With r²SCAN+U, we obtain for CuCrO4 [C2/c] a mass per unit volume of 3.43 g cm⁻³. With GGA-PBEsol, we obtain for Li9Ge2 [C2/m] a mass per unit volume of 2.04 g cm⁻³ and a density of states at the Fermi energy of 0.29 per eV per atom. Calculations on TlRhSnBr6 [P3] with vdW-DF-cx yield a mass per unit volume of 5.78 g cm⁻³ and a decomposition energy ΔEd (compound minus competing phases) of 32 meV/atom. Calculations on Ta3B4C [R-3m] with r2SCAN meta-GGA yield a mass per unit volume of 12.92 g cm⁻³, a crystal binding energy relative to isolated atoms of 7.71 eV/atom and a density of states at the Fermi energy of 0.355 per eV per atom. Calculations on Heusler TiMnCo2 with GGA-PBE yield a mass per unit volume of 7.35 g cm⁻³, a decomposition energy ΔEd (compound minus competing phases) of -36 meV/atom, a crystal binding energy relative to isolated atoms of 5.09 eV/atom and a density of states at the Fermi energy of 0.53 per eV per atom. Calculations on cubic CsSnBr3 [Pm-3m] with r2SCAN meta-GGA yield a mass per unit volume of 4.13 g cm⁻³, a decomposition energy ΔEd (compound minus competing phases) of -2 meV/atom and a crystal binding energy relative to isolated atoms of 2.94 eV/atom. Calculations on Ti2Cu [I4/mmm] with GGA-PBE yield a mass per unit volume of 5.70 g cm⁻³, a decomposition energy ΔEd (compound minus competing phases) of -29 meV/atom, a crystal binding energy relative to isolated atoms of 4.82 eV/atom and a density of states at the Fermi energy of 0.52 per eV per atom. With r2SCAN meta-GGA, we obtain for RbSrBi [P-6m2] a mass per unit volume of 4.06 g cm⁻³, a crystal binding energy relative to isolated atoms of 2.22 eV/atom and a density of states at the Fermi energy of 0.018 per eV per atom.